Computed values

VHSe2 (R3m) by r²SCAN+SOC => SOC-induced valence-band spin splitting 1 meV, conduction band spin-splitting energy 10 meV
ScNH3Br3 (P-1, no. 2) by r²SCAN+SOC => SOC-induced valence-band spin splitting 0.00 meV, linear spin-splitting coefficient for holes 0.00 eV Å, conduction band spin-splitting energy 0.00 meV, conduction band spin splitting parameter α_c 0.00 eV Å
Sr3Ag2Br8 (C2/m) by r²SCAN+SOC => SOC-induced valence-band spin splitting 0.00 meV, linear spin-splitting coefficient for holes 0.00 eV Å, conduction band spin-splitting energy 0.00 meV, conduction band spin splitting parameter α_c 0.00 eV Å
CdBeTe2 (cadmium beryllium telluride) (Pna21, no. 33) by r²SCAN+SOC => SOC-induced valence-band spin splitting 0.00 meV, conduction band spin-splitting energy 0.00 meV, conduction band spin splitting parameter α_c 0.07 eV Å
PbF2 (lead fluoride) (Fm-3m, no. 225) by r²SCAN+SOC => SOC-induced valence-band spin splitting 0.00 meV, linear spin-splitting coefficient for holes 0.00 eV Å, conduction band spin-splitting energy 0.00 meV, conduction band spin splitting parameter α_c 0.00 eV Å
ZnGeO3 (Amm2, no. 38) by r²SCAN+SOC => SOC-induced valence-band spin splitting 0.00 meV, conduction band spin-splitting energy 0.00 meV
AgLaP4O12 (P21/c, no. 14) by r²SCAN+SOC => SOC-induced valence-band spin splitting 0.00 meV, linear spin-splitting coefficient for holes 0.00 eV Å, conduction band spin-splitting energy 0.00 meV, conduction band spin splitting parameter α_c 0.00 eV Å
Ca3PI3 (I4132) by r²SCAN+SOC => SOC-induced valence-band spin splitting 0.00 meV, conduction band spin-splitting energy 0.00 meV
SnCaO2S (P4mm, no. 99) by r²SCAN+SOC => SOC-induced valence-band spin splitting 0.00 meV, conduction band spin-splitting energy 0.00 meV, conduction band spin splitting parameter α_c 0.11 eV Å
Ruddlesden–Popper Pb2Cs3Br7 by r²SCAN+SOC => SOC-induced valence-band spin splitting 0.00 meV, linear spin-splitting coefficient for holes 0.00 eV Å, conduction band spin-splitting energy 0.00 meV, conduction band spin splitting parameter α_c 0.00 eV Å
C9H8F7NSi (P-1) by r²SCAN+SOC => SOC-induced valence-band spin splitting 0.00 meV, linear spin-splitting coefficient for holes 0.00 eV Å, conduction band spin-splitting energy 0.00 meV, conduction band spin splitting parameter α_c 0.00 eV Å
Bi2Cu2O2SeS (P4mm) by r²SCAN+SOC => SOC-induced valence-band spin splitting 77 meV, conduction band spin-splitting energy 6 meV, conduction band spin splitting parameter α_c 0.36 eV Å
C2H5N9O (P21/c, no. 14) by r²SCAN+SOC => SOC-induced valence-band spin splitting 0.00 meV, linear spin-splitting coefficient for holes 0.00 eV Å, conduction band spin-splitting energy 0.00 meV, conduction band spin splitting parameter α_c 0.00 eV Å
C8H16N2O6Zn (P21/c, no. 14) by r²SCAN+SOC => SOC-induced valence-band spin splitting 0.00 meV, linear spin-splitting coefficient for holes 0.00 eV Å, conduction band spin-splitting energy 0.00 meV, conduction band spin splitting parameter α_c 0.00 eV Å
behoite (BeO2H2) by r²SCAN+SOC => SOC-induced valence-band spin splitting 0.00 meV, conduction band spin-splitting energy 0.00 meV
Na2SiN2 (Pbcn, no. 60) by r²SCAN+SOC => SOC-induced valence-band spin splitting 0.00 meV, linear spin-splitting coefficient for holes 0.00 eV Å, conduction band spin-splitting energy 0.00 meV, conduction band spin splitting parameter α_c 0.00 eV Å